Calculated properties

Calculations on tetragonal NiFe4 (110) (I4/m, No. 87) (film thickness 8.9 Å) with EAM (force field) yield a surface energy of 1.78 J/m2.
Calculations on zinc blende cadmium(II) sulfide (110) (F-43m, No. 216) (film thickness 4.2 Å) with PET-MAD-S 1.6+D3(BJ) (machine-learned potential) yield a surface energy of 0.50 J/m2.